{"compound": "In2O3 (bulk)", "space_group": "Ia-3", "system": "etch reaction 1/2 In2O3(s) + 3 iPrOH(g) → In(OiPr)3(g) + 1.5 H2O(g)", "method": "r²SCAN+rVV10", "overall energy of reaction per atom etched [eV]": 2.58}
{"compound": "MgF2 (bulk)", "space_group": "P42/mnm", "system": "etch reaction MgF2(s) + 2 NH3(g) → MgF2(NH3)2(g)", "method": "r²SCAN+rVV10", "overall energy of reaction per atom etched [eV]": 2.06}
{"compound": "β-ZrF4(100) slab with one ZrF4 unit added", "system": "reaction Zr* + 4 F* + 3 HCl(g) → ZrFCl3(g) + 3 HF(g) at the added Zr atom (originally bonded to 6 F), in-plane supercell area: 1.54 nm2", "method": "ωB97M-V//r²SCAN+rVV10", "remark": "r2SCAN+rVV10 missed its lab check on which materials etch", "overall energy of reaction per atom etched [eV]": 2.70}
{"compound": "fluorinated β-Ga2O3(010), with 11.6 F per nm²", "system": "reaction Ga* + 3 F* + DME(g) → Ga vacancy + GaF3(DME)(g) (DME = 1,2-dimethoxyethane) at a top Ga atom (originally bonded to 3 F and 2 O), 1.37 nm² cell", "method": "ωB97M-V//r²SCAN+rVV10", "remark": "not checked against measurements; the surface is metastable, as it has a lower form", "overall energy of reaction per atom etched [eV]": 3.38}
{"compound": "Cu2O (bulk)", "space_group": "Pn-3m", "system": "etch reaction 1/2 Cu2O(s) + Hacac(g) → Cu(acac)(g) + 0.5 H2O(g)", "method": "RPBE//r²SCAN+rVV10", "remark": "only r2SCAN+rVV10 has a lab check's verdict", "overall energy of reaction per atom etched [eV]": 1.25}
{"compound": "NiCl2 (bulk)", "space_group": "R-3m", "system": "etch reaction NiCl2(s) + HCOOH(g) → NiCl(HCOO)(g) + HCl(g)", "method": "RPBE//r²SCAN+rVV10", "remark": "only r2SCAN+rVV10 has a lab check's verdict", "overall energy of reaction per atom etched [eV]": 1.37}
{"compound": "amorphous HfO2 with 6.7 F per nm²", "system": "reaction Hf* + 4 F* + 3 SiI4(g) → Hf vacancy + HfFI3(g) + 3 SiFI3(g) at a top Hf atom (originally bonded to 5 F and 1 O), 1.19 nm² cell", "method": "r²SCAN+rVV10", "remark": "this method missed its lab check on which materials etch; one patch of a glass that a learned potential made; the surface is metastable, as it has a lower form", "overall energy of reaction per atom etched [eV]": 3.57}
{"compound": "(100) HfF4", "system": "reaction Hf* + 4 F* + Ga(NMe2)3(g) → Hf vacancy + HfF3(NMe2)(g) + GaF(NMe2)2(g) at a top Hf atom (originally bonded to 6 F), in-plane supercell area: 1.52 nm2", "method": "RPBE//r²SCAN+rVV10", "remark": "r2SCAN+rVV10 missed its lab check on which materials etch", "overall energy of reaction per atom etched [eV]": 1.07}
{"compound": "glassy AlOF", "system": "reaction Al* + 3 F* + HCl(g) → Al vacancy + AlF2Cl(g) + HF(g) at a top Al atom (originally bonded to 4 F and 2 O), 1.39 nm² cell of a rebuilt version of the surface", "method": "rev-vdW-DF2//r²SCAN+rVV10", "remark": "r2SCAN+rVV10 missed its lab check on which materials etch; one site of one small amorphous model", "overall energy of reaction per atom etched [eV]": 4.91}
{"compound": "bulk CoCl2", "space_group": "R-3m", "system": "etch reaction CoCl2(s) + 2 NMe3(g) → CoCl2(NMe3)2(g)", "method": "ωB97M-V//r²SCAN+rVV10", "remark": "only r2SCAN+rVV10 has a lab check's verdict", "overall energy of reaction per atom etched [eV]": -0.33}
{"compound": "bulk YF3", "space_group": "Pnma", "system": "etch reaction YF3(s) + pyridine(g) → YF3(py)(g) (py = pyridine)", "method": "HSE06-D3(BJ)//r²SCAN+rVV10", "remark": "only r2SCAN+rVV10 has a lab check's verdict", "overall energy of reaction per atom etched [eV]": 3.04}
{"compound": "ScF3(100) slab at its fivefold-coordinated site", "system": "reaction Sc* + 3 F* + 3 HCl(g) → Sc vacancy + ScCl3(g) + 3 HF(g) at a top Sc atom (originally bonded to 5 F), in-plane supercell area: 1.62 nm2", "method": "HSE06-D3(BJ)//r²SCAN+rVV10", "remark": "r2SCAN+rVV10 missed its lab check on which materials etch; the vacancy's form may be peculiar to r2SCAN+rVV10", "overall energy of reaction per atom etched [eV]": 6.06}
{"compound": "amorphous GaF3", "system": "reaction Ga* + 3 F* + CH4(g) → Ga vacancy + GaF2(CH3)(g) + HF(g) at a top Ga atom (originally bonded to 5 F), 1.39 nm² cell", "method": "rev-vdW-DF2//r²SCAN+rVV10", "remark": "r2SCAN+rVV10 missed its lab check on which materials etch; one site of one small amorphous model", "overall energy of reaction per atom etched [eV]": 2.92}
{"compound": "rutile SnO2(110) fluorinated to a coverage of 9.3 F atoms/nm²", "system": "reaction Sn* + 4 F* + 4 Hhfac(g) → Sn vacancy + Sn(hfac)4(g) + 4 HF(g) at a top Sn atom (originally bonded to 5 O and 1 F), in-plane supercell area: 1.29 nm2", "method": "ωB97M-V//r²SCAN+rVV10", "remark": "r2SCAN+rVV10 missed its lab check on which materials etch; sensitive to the slab's thickness; the last uptake includes an O atom's return to its site", "overall energy of reaction per atom etched [eV]": 5.52}
{"compound": "glassy AlF3", "system": "reaction Al* + 3 F* + 3 HI(g) → Al vacancy + AlI3(g) + 3 HF(g) at a top Al atom (originally bonded to 5 F), in-plane supercell area: 1.39 nm2", "method": "HSE06-D3(BJ)//r²SCAN+rVV10", "remark": "r2SCAN+rVV10 missed its lab check on which materials etch; one site of one small amorphous model", "overall energy of reaction per atom etched [eV]": 4.49}
{"compound": "InF3 (bulk)", "space_group": "R-3c", "system": "etch reaction InF3(s) + Hacac(g) → InF2(acac)(g) + HF(g)", "method": "rev-vdW-DF2//r²SCAN+rVV10", "remark": "only r2SCAN+rVV10 has a lab check's verdict", "overall energy of reaction per atom etched [eV]": 2.15}
{"compound": "ZnO (bulk)", "space_group": "P63mc", "system": "etch reaction ZnO(s) + 2 HCl(g) + 2 CO(g) → ZnCl2(CO)2(g) + H2O(g)", "method": "ωB97M-V//r²SCAN+rVV10", "remark": "only r2SCAN+rVV10 has a lab check's verdict", "overall energy of reaction per atom etched [eV]": -0.24}
{"compound": "fluorinated monoclinic ZrO2(-111), with 18.0 F per nm²", "system": "reaction Zr* + 4 F* + Hhfac(g) → Zr vacancy + ZrF3(hfac)(g) + HF(g) at a top Zr atom (originally bonded to already come out onto the surface, 6.4 Å from its site, and has 6 F), in a rebuilt form of the surface, 1.33 nm² cell", "method": "HSE06-D3(BJ)//r²SCAN+rVV10", "remark": "r2SCAN+rVV10 missed its lab check on which materials etch; the surface has many rebuilt forms, and lower ones may exist; the surface is metastable, as it has a lower form", "overall energy of reaction per atom etched [eV]": 2.39}
{"compound": "bulk LaCl3", "space_group": "P63/m", "system": "etch reaction LaCl3(s) + CH3COOH(g) → LaCl2(CH3COO)(g) + HCl(g)", "method": "RPBE//r²SCAN+rVV10", "remark": "only r2SCAN+rVV10 has a lab check's verdict", "overall energy of reaction per atom etched [eV]": 1.31}
{"compound": "(0001) surface of fluorinated α-Al2O3, 15.3 F atoms/nm²", "system": "reaction Al* + 3 F* + 2 HBr(g) → Al vacancy + AlFBr2(g) + 2 HF(g) at a top Al atom (originally bonded to 3 O and 3 F), in-plane supercell area: 1.37 nm2", "method": "r²SCAN+rVV10", "remark": "this method missed its lab check on which materials etch", "overall energy of reaction per atom etched [eV]": 5.30}
{"compound": "SnF4(001)", "system": "reaction Sn* + 4 F* + 2 pyridine(g) → Sn vacancy + SnF4(py)2(g) (py = pyridine) at a top Sn atom (originally bonded to 6 F), 1.65 nm² cell", "method": "rev-vdW-DF2//r²SCAN+rVV10", "remark": "not checked against measurements", "overall energy of reaction per atom etched [eV]": 0.85}
{"compound": "LaF3 (bulk)", "space_group": "P-3c1", "system": "etch reaction LaF3(s) + 2 N2H4(g) → LaF3(N2H4)2(g)", "method": "HSE06-D3(BJ)//r²SCAN+rVV10", "remark": "only r2SCAN+rVV10 has a lab check's verdict", "overall energy of reaction per atom etched [eV]": 2.41}
{"compound": "δ-ZnCl2(100)", "system": "reaction Zn* + 2 Cl* + Hacac(g) → Zn vacancy + ZnCl(acac)(g) + HCl(g) at a top Zn atom (originally bonded to 4 Cl), 1.82 nm² cell", "method": "r²SCAN+rVV10", "remark": "this method missed its lab check on which materials etch", "overall energy of reaction per atom etched [eV]": 2.65}
{"compound": "bulk ZnF2", "space_group": "P42/mnm", "system": "etch reaction ZnF2(s) + 2 CO(g) → ZnF2(CO)2(g)", "method": "RPBE//r²SCAN+rVV10", "remark": "only r2SCAN+rVV10 has a lab check's verdict", "overall energy of reaction per atom etched [eV]": 1.15}